DFT results

3C-silicon carbide, substitutional Cr impurity at the Si site (Cr_{Si}), 3C polytype, charge 0, spin 1, about Td symmetry, nucleus: Si with 4 C at 1.88 to 1.89 Å, 3.09 Å from the atom with the most spin, mean of 12 alike by DD-PBE0 on HSE06 geometries (remark: the isotropic part lacks core polarization) -> ²⁹Si Fermi contact term -14.9 MHz, anisotropic ²⁹Si hyperfine constant b (A∥ = a + 2b) -1.09 MHz
diamond cubic silicon (Fd-3m), complex of a substitutional In dopant and a substitutional S dopant (In_{Si}–S_{Si}), charge 0, spin 1/2, about C3v symmetry, nucleus: Si with 4 Si at 2.36 to 2.37 Å, 5.87 Å from the atom with the most spin, mean of 6 alike by HSE06 (remark: probably depends on the cell's size; the isotropic part lacks core polarization) -> ²⁹Si Fermi contact term -19.5 MHz, anisotropic ²⁹Si hyperfine constant b (A∥ = a + 2b) -0.57 MHz